First-principles data

r2SCAN predicts that In3GaN4 in #9 has a mass density of 6.733 g/cm3, an average nearest-neighbor distance of 2.052 angstrom, a length of lattice vector a of 6.917 angstrom, a unit cell dimension b of 12.01 angstrom, a lattice constant c of 6.560 angstrom and an angle between the a and c axes of the conventional cell of 121.6 deg.

PBEsol predicts that TaRuN2 in #174 has a mass density of 11.82 g/cm3, an average nearest-neighbor distance of 2.018 angstrom, a length of lattice vector a of 5.088 angstrom, a lattice constant c of 5.827 angstrom and a Ru-site bond distance averaged over the first neighbor shell of 2.125 angstrom.

PBE+D3(BJ) predicts that NbMoS2Se2 in #156 has a mass density of 5.917 g/cm3, an average nearest-neighbor distance of 2.476 angstrom, a length of lattice vector a of 3.288 angstrom, a lattice constant c of 12.32 angstrom and an average nearest-neighbor distance at the 6-coordinate Nb site of 2.516 angstrom.

PBEsol gives TaSi3C4 in #156 a mass density of 5.750 g/cm3, an average nearest-neighbor distance of 1.917 angstrom, a length of lattice vector a of 3.146 angstrom, a lattice constant c of 10.55 angstrom and an average nearest-neighbor distance at the 4-coordinate Ta site of 2.063 angstrom.